First-principles data

the Σ21 (541)[-111] symmetric tilt grain boundary in fcc Al was studied in DFT (r2SCAN) (remark: this method missed its lab check), where its grain boundary energy per unit area equals 0.603 J/m^2 and its excess volume per unit area equals 0.40 Å. the (11-22) twin in WC-type MoP was studied in DFT (PBEsol) (remark: not checked against measurements), where its grain boundary energy per unit area equals 0.971 J/m^2. the Σ3 (111)[1-10] symmetric tilt grain boundary in CsCl-type IrAl was studied in DFT (PBEsol) (remark: not checked against measurements), where its grain boundary energy per unit area equals 1.472 J/m^2. the asymmetric 53° grain boundary (-3 -15 1)/(-1 -15 3) in C49 ZrSi2 was studied in RPBE (remark: not checked against measurements; a lower structure may exist), where its grain boundary energy per unit area equals 1.17 J/m^2. the Σ3 (55-1)/(117)[1-10] asymmetric tilt grain boundary in bcc Mo was studied in DFT (PBEsol) (remark: the same calculation in r2SCAN missed its lab check), where its grain boundary energy per unit area equals 1.554 J/m^2. the Σ21 (4-21)[11-2] symmetric tilt grain boundary in rock-salt HfN was studied in RPBE (remark: not checked against measurements), where its grain boundary energy per unit area equals 1.538 J/m^2. the Σ33 [1-10](441) symmetric tilt boundary in RuAl (CsCl structure) was studied in DFT (PBEsol) (remark: not checked against measurements), where its grain boundary energy per unit area equals 1.691 J/m^2. the Σ41 (910)[001] symmetric tilt grain boundary in fcc Rh was studied in DFT (r2SCAN) (remark: this method missed its lab check), where its grain boundary energy per unit area equals 1.467 J/m^2 and its excess volume per unit area equals 0.24 Å. the Σ31 (51-60)[0001] symmetric tilt grain boundary in hcp Ru was studied in RPBE (remark: the same calculation in r2SCAN missed its lab check; a lower structure may exist), where its grain boundary energy per unit area equals 1.801 J/m^2. the bcc Fe grain boundary (symmetric tilt, Σ19, GB plane (116), rotation axis [1-10]) was studied in DFT (r2SCAN) (remark: this method missed its lab check; r2SCAN probably overstates its magnetism), where its grain boundary energy per unit area equals 1.376 J/m^2 and its excess volume per unit area equals 0.24 Å. Within RPBE, the 33° (-7 7 -2)/(-5 5 -6) asymmetric grain boundary in θ-CuAl2 (remark: not checked against measurements; may depend on the cell's size) is found to have a grain boundary energy per unit area of 0.46 J/m^2. Within DFT (r2SCAN), the (132) twin boundary in TiSi2 with the C54 structure (a < b < c setting) (remark: not checked against measurements) is found to have a grain boundary energy per unit area of 1.065 J/m^2 and an excess volume per unit area of 0.17 Å. Within RPBE, the Σ3 (55-1)/(117)[1-10] asymmetric tilt grain boundary in CsCl-type NiAl (remark: not checked against measurements; a lower structure may exist) is found to have a grain boundary energy per unit area of 0.617 J/m^2. Within DFT (PBEsol), the Σ57 (871)[-111] symmetric tilt grain boundary in fcc Ir (remark: the same calculation in r2SCAN missed its lab check) is found to have a grain boundary energy per unit area of 1.741 J/m^2. Within RPBE, the Σ11 (113)[1-10] symmetric tilt grain boundary in fluorite NiSi2 (remark: not checked against measurements) is found to have a grain boundary energy per unit area of 0.630 J/m^2. the symmetric tilt grain boundary in hcp Zr with tilt axis [1-210] and grain boundary plane (20-25) was studied in DFT (r2SCAN) (remark: this method missed its lab check; may depend on the cell's size), where its grain boundary energy per unit area equals 0.54 J/m^2 and its excess volume per unit area equals -0.02 Å.